[r2SCAN+rVV10] bare RuAl(110), C atom (bonded to 2 Ru and 2 Al of the surface) of reacted CF (split into C (on Al and Ru) and F (on Al and Ru)), coverage 1.00 per nm² (remark: other products may be lower): C–Ru bond length to the surface = 1.85 Å, C–Al bond length to the surface = 2.36 Å, perpendicular height above the outermost heavy atom of the adsorbate-free substrate = 1.1 Å